Computed values

According to PBE+D3(BJ), Ga<sub>4</sub>PN<sub>3</sub> (P-43m) (at 15 GPa) has a wavenumber of the lowest-lying optical phonon at the Brillouin zone centre (negative if imaginary) of 176.3 cm⁻¹.
According to PET-OMat-S (machine-learned potential), zinc-blende FeN (F-43m) (+1.5% biaxial strain in the (001) plane) has a wavenumber of the lowest-lying optical phonon at the Brillouin zone centre (negative if imaginary) of 603.8 cm⁻¹.
According to DFT (LDA), beta-gallium monosulfide (P6<sub>3</sub>/mmc) has a wavenumber of the lowest-lying optical phonon at the Brillouin zone centre (negative if imaginary) of 20.64 cm⁻¹.
At the revPBE+D3(BJ) level, hcp Ag (P63/mmc) (-2% biaxial strain in the (0001) plane) shows a wavenumber of the lowest-lying optical phonon at the Brillouin zone centre (negative if imaginary) of 71.96 cm⁻¹.
According to MACE-MPA-0 (machine-learned potential), barium metasilicate (Amm2) has a wavenumber of the lowest-lying optical phonon at the Brillouin zone centre (negative if imaginary) of 123.3 cm⁻¹.
At the GFN1-xTB (tight binding) level, omega-phase columbium shows a wavenumber of the lowest-lying optical phonon at the Brillouin zone centre (negative if imaginary) of -121.7 cm⁻¹.
At the SevenNet-l3i5 (machine-learned potential) level, PbY<sub>2</sub>ZrO<sub>6</sub> (I-42m) shows a wavenumber of the lowest-lying optical phonon at the Brillouin zone centre (negative if imaginary) of -256.1 cm⁻¹.
According to SevenNet-0 (machine-learned potential), K2NiF4-type Sr<sub>2</sub>ZrO<sub>4</sub> has a wavenumber of the lowest-lying optical phonon at the Brillouin zone centre (negative if imaginary) of -47.73 cm⁻¹.
According to MACE-MPA-0 (machine-learned potential), V<sub>2</sub>SiN<sub>2</sub>S<sub>2</sub> (P-6m2) has a wavenumber of the lowest-lying optical phonon at the Brillouin zone centre (negative if imaginary) of 93.40 cm⁻¹.
At the DFT (LDA) level, MgI2 (R-3m) (+3% biaxial strain in the (0001) plane) shows a wavenumber of the lowest-lying optical phonon at the Brillouin zone centre (negative if imaginary) of 64.75 cm⁻¹.
At the vdW-DF-cx level, magnesium germanium nitride (R3m) (+1.5% biaxial strain in the (0001) plane) shows a wavenumber of the lowest-lying optical phonon at the Brillouin zone centre (negative if imaginary) of 150.8 cm⁻¹.
According to rVV10, ZnGeO<sub>2</sub> (P4/nmm) has a wavenumber of the lowest-lying optical phonon at the Brillouin zone centre (negative if imaginary) of -110.1 cm⁻¹.
At the PBEsol+U level, Cu3VSe4 (P-43m) shows a wavenumber of the lowest-lying optical phonon at the Brillouin zone centre (negative if imaginary) of 64.01 cm⁻¹.
According to DFT-PBEsol, MgAg2 (Cmcm) has a wavenumber of the lowest-lying optical phonon at the Brillouin zone centre (negative if imaginary) of 64.02 cm⁻¹.
At the DFT-PBEsol level, a two-dimensional structure of lead monoselenide shows a wavenumber of the lowest-lying optical phonon at the Brillouin zone centre (negative if imaginary) of 36.77 cm⁻¹.
According to DFT-PBE, lanthanum aluminium oxide (I4/mcm) (-3% uniaxial strain along [001]) has a wavenumber of the lowest-lying optical phonon at the Brillouin zone centre (negative if imaginary) of -86.53 cm⁻¹.
At the DFT (LDA) level, wurtzite SiGe (P6<sub>3</sub>mc) (+2.4% uniaxial strain along [11-20], other dimensions held) shows a wavenumber of the lowest-lying optical phonon at the Brillouin zone centre (negative if imaginary) of 71.29 cm⁻¹.
According to PET-OMAD-S (machine-learned potential), HfNbCN (P3m1) has a wavenumber of the lowest-lying optical phonon at the Brillouin zone centre (negative if imaginary) of 133.3 cm⁻¹.
At the SevenNet-0 (machine-learned potential) level, Rh<sub>2</sub>NiCu<sub>2</sub> (Immm) shows a wavenumber of the lowest-lying optical phonon at the Brillouin zone centre (negative if imaginary) of 84.56 cm⁻¹.
At the MACE-MPA-0 (machine-learned potential) level, ZrNbO4 (P-4m2) shows a wavenumber of the lowest-lying optical phonon at the Brillouin zone centre (negative if imaginary) of 39.50 cm⁻¹.
At the DFT-PBEsol level, In<sub>3</sub>Pb (Cmmm) (on the lattice of In3Ga) shows a wavenumber of the lowest-lying optical phonon at the Brillouin zone centre (negative if imaginary) of 42.82 cm⁻¹.
According to SevenNet-0 (machine-learned potential), Ag<sub>2</sub>ZnSiS<sub>4</sub> (I-42m) has a wavenumber of the lowest-lying optical phonon at the Brillouin zone centre (negative if imaginary) of 44.34 cm⁻¹.
At the PET-OMat-S (machine-learned potential) level, Mg<sub>3</sub>SSe<sub>2</sub> (I-4m2) shows a wavenumber of the lowest-lying optical phonon at the Brillouin zone centre (negative if imaginary) of 69.61 cm⁻¹.
At the MACE-MPA-0+D3(BJ) (machine-learned potential) level, ScInO<sub>3</sub> (I4/mcm) shows a wavenumber of the lowest-lying optical phonon at the Brillouin zone centre (negative if imaginary) of -328.6 cm⁻¹.